1. a-InGaZnO$_4$ at a low density of 5.53 g/cm³, H atom (of a hydroxyl; nearest O at 0.972 and 2.37 Å; its O has In at 2.13 Å (which has 6 O), In at 2.13 Å (5 O)) at interstitial H (charge +1; as a hydroxyl; nearest metals In at 2.6 Å, In at 2.7 Å, Zn at 2.8 Å, Zn at 3.0 Å and In at 3.1 Å): DFT-r2SCAN (remark: such values missed their lab check, which had only other elements; a learned potential made the glass) quadrupole coupling C_Q of ²H 0.281 MHz, field-gradient asymmetry η 0.06
2. amorphous In-Ga-Zn oxide (In:Ga:Zn = 4:2:3), H atom (neighbours Ga at 1.58 Å (which has 3 O); nearest O at 2.52 and 2.66 Å) at an O vacancy holding one H (charge -1; as H on metal; the missing O was bonded to 1 In, 1 Ga and 2 Zn; nearest metals In at 1.4 Å, In at 2.1 Å, In at 2.1 Å, Zn at 3.0 Å and Ga at 3.4 Å): LAK on r²SCAN geometries (remark: such values missed their lab check, which had only other elements; a learned potential made the glass; metals trap two of the electrons, and in HSE06 such forms are almost never as stable as charge +1) quadrupole coupling C_Q of ²H 0.069 MHz, field-gradient asymmetry η 0.05
3. amorphous gallium zinc oxide with an atomic Ga:Zn ratio of 2:1, H atom (neighbours Ga at 1.61 Å (which has 4 O); nearest O at 2.60 and 2.75 Å) at an O vacancy holding one H (charge +1; as H on metal; the missing O was bonded to 3 Ga; nearest metals Ga at 1.9 Å, Ga at 2.4 Å, Ga at 2.6 Å, Ga at 3.0 Å and Zn at 3.3 Å): DFT-r2SCAN (remark: such values missed their lab check, which had only other elements; a learned potential made the glass; includes a lasting rearrangement of the glass) quadrupole coupling C_Q of ²H 0.063 MHz, field-gradient asymmetry η 0.12
4. amorphous indium gallium zinc oxide with an atomic ratio of In:Ga:Zn = 10:1:1, H atom (neighbours In at 1.76 Å (which has 4 O), In at 2.13 Å (5 O); nearest O at 2.84 and 2.86 Å) at interstitial H (charge -1; as H on metal; nearest metals In at 1.8 Å, In at 2.1 Å, Ga at 2.9 Å, In at 3.6 Å and In at 3.7 Å): DFT-r2SCAN (remark: such values missed their lab check, which had only other elements; a learned potential made the glass; usually not the lowest form at this charge) quadrupole coupling C_Q of ²H 0.056 MHz, field-gradient asymmetry η 0.35